Calculated properties

PtCo₂Pd (P4mm, #99) by WC → net magnetization 1.0 μB/atom
Hf₂GeN (P6₃/mmc, #194) by DFT (r2SCAN) → density ρ 12.13 g/cc, average distance from each atom to its closest neighbor 2.388 Å, unit-cell edge length a 3.241 Å, cell parameter along the c axis 13.35 Å, average distance from the Hf site to its 3 nearest neighbors 2.250 Å